Computed values

α-cristobalite SiO2(101) surface with 4.9 single silanol groups per nm², band of the bend of OH bonded to Si (mixed with the Si-O stretch of OH bonded to Si; the higher in wavenumber of 2 such; one mode per cell) at the reacting site before the step O-HfCl3* + tBuOH → O-HfCl2(OtBu)* + HCl (earlier: HfCl4 binds at O-H and loses Cl as HCl), cell area 1.6 nm²
functional: PBEsol
remark: such values missed their lab check in r2SCAN+rVV10
harmonic frequency: 908 cm-1

otherwise H-covered Si(110), band of the Si-H stretch of SiH bonded to Ge and two Si (one mode per cell) at the reacting site after the step SiH2Cl2(g) → SiH2Cl* + Cl* (at two bonded surface atoms (bare Si and bare Ge)), 1.3 nm² cell
functional: PBEsol
remark: the product may have lower forms
harmonic frequency: 2089 cm-1